{"compound": "B₂TaNbO₈", "space_group": "#119", "method": "GGA-PBEsol", "formation energy per atom [eV atom⁻¹]": -2.8}
{"compound": "Hf3NbC4", "space_group": "R-3m", "method": "PET-OMat-S (machine-learned potential)", "formation energy per atom [eV atom⁻¹]": -0.9}